First-principles data

r²SCAN+rVV10 run on β-Si3N4(0001) with 6.0 NH2 and 6.0 NH per nm², reaction N-Ta(NH2)(NMe2)3* + NH3 → N-Ta(NH2)2(NMe2)2* + HNMe2 (co-reactant's ligand exchange; following N-H* + Ta(NMe2)5 → N-Ta(NMe2)4* + HNMe2 and then N-Ta(NMe2)4* + NH3 → N-Ta(NH2)(NMe2)3* + HNMe2; the grafted Ta is bonded to one NH of the surface), 1.50 nm² cell finished: length of the newly formed Ta–N bond in the product = 2.02 Å